Task: estimate the LAK on r²SCAN geometries result for an O atom (bonded to 1 In, 1 Ga and 1 Zn; to 1 In, 1 Ga and 2 Zn without the defect; 2.98 Å from the defect) at an O vacancy (charge +2; the missing O was bonded to 1 In, 1 Ga and 1 Zn; nearest metals In at 2.1 Å, Zn at 2.2 Å, Ga at 2.4 Å, Zn at 2.9 Å and Zn at 3.0 Å) in amorphous InGaZnO4 (remark: such values missed their lab check; a learned potential made the glass).
Answer: quadrupole coupling C_Q of ¹⁷O 4.84 MHz

Q: What does rev-vdW-DF2 give for one Ir atom on free-standing monolayer 1H-TaS2 with two S vacancies, one in each face and as close as they can be (remark: not checked against measurements; leaving the opening costs more)?
A: The barrier to pass through the sheet from where it lands is 1.52 eV.

Q: What does transition-state theory on HSE06-D3(BJ)//r²SCAN+rVV10 give for the reaction [C5HF6O2]* + MoCl5 → Cl* + [C5HF6O2]MoCl4 at a full inhibitor layer of hexafluoroacetylacetone (enol) (bound by Hhfac + NH2* → C5HO2F6* + NH3; 1.7 per nm²) on non-crystalline Si3N4 with 4.3 surface NH2 and 4.3 surface NH per square nanometer (in-plane cell area 1.16 nm², pressure of the gas 10 Pa) (remark: not checked against measurements; a higher saddle may lie on the way; its edge-sharing tetrahedra may be unusually reactive; its electronic state is in doubt; one patch of a glass that a learned potential made; the slab has a lower form; with estimated vibrations)?
A: The log10 of the rate constant of the reaction from the adsorbed state in s⁻¹ (400 °C) is -6.1.

Task: estimate the optB88-vdW//rev-vdW-DF2 result for C2H4* → CH2CH* + H* on the Al-terminated RuAl(100) surface (remark: not checked against measurements).
Answer: reaction energy (each species adsorbed separately) 0.50 eV

Q: What does r²SCAN on r²SCAN+rVV10 geometries give for a C atom (in C4H10AlO; bonded to 3 H and C; one of 2 alike) of reacted AlMe2(OiPr) (split into C4H10AlO (on Ru) and CH4 (with H from the slab, with no bond to the surface)) on 1 ML H(fcc)/Ru(0001) (surface coverage 0.99 nm⁻²) (remark: other products may be lower; the hole is probably overscreened in this small cell)?
A: The Bader charge of C (with the core hole, counting its charge) is -1.10 e and the adsorbate's gain of Bader electrons with the core hole (which overstates the charge transfer) is 0.33.

Task: estimate the transition-state theory on r²SCAN+rVV10 (no better than guessing on published processes) result for the initial uptake of MoOF4 after the inhibitor aniline (100 Pa; a full layer wherever it stays) on adsorbate-free TiN(100) paired with non-crystalline SiO2 bearing 4.1 OH per square nanometre (gas-phase precursor at a pressure of 10 Pa) (remark: this method missed its lab check on sticking probabilities; first steps on ideal surfaces, not a film's selectivity; one patch of a glass that a learned potential made; the slab has a lower form; this approach missed its lab check on selectivity; uptake on TiN(100) is rough).
Answer: log10 of the uptake rate on TiN(100) over that on SiO2 (250 °C) -9.0, log10 of the uptake rate on TiN(100) over that on SiO2 (400 °C) -7.4 and log10 of the uptake rate on TiN(100) over that on SiO2 (550 °C) -6.0

Task: estimate the r²SCAN on r²SCAN+rVV10 geometries result for an F atom (in ClF; bonded to Cl) of reacted ClF3 (split into ClFO (with O from the slab, with no bond to the surface) and 2 × F (on Si)) on dried amorphous SiO2, with strained, exposed Si and 1.4 free OH per nm² (coverage 0.69 per nm²) (remark: one small patch, and a learned potential made the glass; the surface is metastable, as it has a lower form; other products may be lower).
Answer: Bader charge of F (ground state) -0.42 e

Task: estimate the DD-PBE0 result for interstitial hydrogen in amorphous indium gallium zinc oxide (In:Ga:Zn = 1:1:2) (162-atom model no. 2, E_F = E_CBM, chemical potential from ½H2) (remark: a learned potential made the glass; not checked against measurements; includes a lasting rearrangement of the glass).
Answer: formation energy at the most stable site (charge -1, as a hydroxyl beside two trapped electrons) -0.97 eV

Task: estimate the HSE06 on r²SCAN geometries result for an O atom (bonded to 1 In and 3 Zn at 1.91 to 2.08 Å) in amorphous ternary oxide containing indium and zinc in a mole ratio of 1 to 3 (undefected host, quenched structure no. 3) (remark: such values missed their lab check; a learned potential made the glass; the sign means little, as η is near 1).
Answer: quadrupole coupling C_Q of ¹⁷O -1.89 MHz

Q: What does r²SCAN give for As on O's site in monoclinic HfO2 (P21/c) (on the O site with 3 Hf neighbours at a mean 2.08 Å, net spin 0 μB at charge +1 and 1 μB at charge 0) (remark: it has rearranged away from the named sites; a lower electronic state was found; one charge is never the lowest (negative U); the host also self-traps holes; such energies were too low in their lab check)?
A: The vertical emission energy if radiative (hole capture at charge 0) is 1.21 eV and the vertical photoionization energy (hole release from charge +1) is 4.43 eV.

Task: estimate the CCSD(T)//PBE0-D3(BJ) result for the gas-phase reaction Al(CH3)BrCl → AlCl + CH3Br (remark: not checked against measurements).
Answer: reaction enthalpy at 298 K 280.6 kJ/mol

Q: What does TASK give for V_Ga decorated with H near the a-HfO2/a-InGa3Zn2O8 interface (3.0 Å into the a-InGa3Zn2O8 from interface 1) (remark: one site in one model; the passivant doesn't stay bonded at the defect; includes a wider rearrangement of the stack; its depth differs with its charge; the same calculation in HSE06 missed its lab check)?
A: The transition level above valence band of amorphous InGa3Zn2O8 (+1/-2) is 1.11 eV.